Calculated properties

HfO2 (amorphous, bare surface), surface O atom (bonded to H and 2 Hf; donating an H bond to S; 0.4 Å below the adsorbate-free surface's top heavy atom) beside reacted H2S (split into SH (on Hf) and H (on O)), adsorbed at a surface density of 0.84 × 10¹⁴ per cm²; r²SCAN ΔSCF on r²SCAN+rVV10 geometries (remark: its lab check passed, but had no case like this; one small patch, and a learned potential made the glass; other products may be lower); BE(O 1s) relative to E_vac of the surface prior to adsorption (single-line experimental calibration): 536.97 eV; E_B(O 1s) − E_B(substrate O 1s): 1.36 eV; O 1s XPS shift due to initial-state effects, measured from the substrate's own peak: 0.38 eV; final-state component of the O 1s CLS (referenced to the substrate line): 0.98 eV